Computed values

r²SCAN run on O interstitial in amorphous InGaZnO4, at a site where it rests at charge 0 as a peroxide ion, with O bonded to Ga at 1.98 Å, Zn at 2.23 Å, In at 2.25 Å, and O bonded to Ga at 1.97 Å, Zn at 2.43 Å, Fermi level at the conduction band minimum, against ½O2 (remark: a learned potential made the glass; not checked against measurements, and a related check on crystals missed; one site in one model) finished: formation energy (charge 0) = 1.05 eV, formation energy (charge -2) = -1.26 eV
ωB97X-D3(BJ) run on the transition state of the gas-phase protolysis WH2Cp2 + HCl → WH2CpCl + CpH, singlet path finished: W-C distance (breaking bond) = 2.19 Å, W-C Mayer bond order (breaking bond) = 2.51, H-Cl distance (breaking bond) = 2.26 Å, H-Cl Mayer bond order (breaking bond) = 0.06, W-Cl distance (forming bond) = 3.32 Å, W-Cl Mayer bond order (forming bond) = 0.37